Computed values

Q: What does r2SCAN+rVV10 give for the CuAu (101)/PbF2 (111) interface (remark: this method failed a lab check: a work of adhesion's change between two substrates)?
A: The ideal work of separation is 0.630 J/m^2, the work of adhesion (capped at twice the metal surface energy) is 0.634 J/m^2 and the equilibrium contact angle is 123 °.